Calculated properties

Compound  Space group  Functional  Remark  m_e* [m₀]
Rb2Zn2PAs  P-6m2  GGA-PBEsol  -  0.07
Y2VPO8  I-4m2  LDA  -  1.64
P₂Te₂O₇  C2/m, No. 12  LDA  -  1.05
K₂Ag₂SeTe  P-6m2, No. 187  r²SCAN  doubtful: the gap is so narrow that the bands may be inverted  0.10
Rb₂HgSe₂  I4/mmm, No. 139  GGA-PBEsol  -  0.38
CaWS₄  I4₁/a, No. 88  optB88-vdW  -  0.85
Pb₂HfSnO₆  R3, No. 146  rMGGAC  -  0.86
Lu₂AsPO₈  I-4m2, No. 119  r²SCAN  -  0.55
Li2B2STe2Se  C2  r²SCAN  -  0.42
Sr₂ScNbO₆  C2/m, No. 12  vdW-DF-cx  -  0.69
CsRb₂Na₃P₂  R-3m, No. 166  GGA-PBEsol  -  0.10
Rb₅NaS₂Te  P4/mmm, No. 123  HISS  -  0.41
DyYV₂O₈  I-4m2, No. 119  PBEsol+U  -  1.14
CaH₄O₂BrCl  Imm2, No. 44  MS1  -  0.48
ScTlSSe  P-6m2, No. 187  optB88-vdW  doubtful  1.05
Nb₄Rh₄Ga₂BiSb  I-4, No. 82  GGA-PBEsol  doubtful  0.20
Ga₂BAlN₃P  Pm, No. 6  LAK  -  0.28
Sc₂InSbTe₆  Cm, No. 8  HSE06+D3(BJ)  -  0.31
MgNaAgSnS₄  I-4, No. 82  r2SCAN+D3(BJ)  -  0.26
Mg₃Zn₂HgS₆  P3m1, No. 156  optB86b-vdW  -  0.20
Ca₂La₂Ag₂SeS₅  Cm, No. 8  r²SCAN  -  0.48
HgZnSe₂  Pmn2₁, No. 31  mBJ  -  0.12
Sr₂CdI₆  C2/m, No. 12  r2SCAN+rVV10  -  0.41
Cd₂Zr₃O₈  C2/m, No. 12  HSE  -  0.48
KHfO3  C2/m  vdW-DF-cx  doubtful  2.28
LiAuP₂  C2/m, No. 12  r²SCAN  -  0.21
MgHgZnS3  Imm2  PBEsol+D3  -  0.14
Hg4Br3Cl3I2  Fmm2  rVV10  -  0.18
SnSi₄Ge₅  Imm2, No. 44  GFN1-xTB (tight binding)  doubtful: the gap is so narrow that the bands may be inverted  0.32
Cs₄Mg₂Zn₂As₃P  Fmm2, No. 42  GGA-PBEsol  -  0.20
ScAsSe3  P21/m  GGA-PBEsol  doubtful  0.59
NaInS₂  P-3m1, No. 164  r²SCAN  -  0.53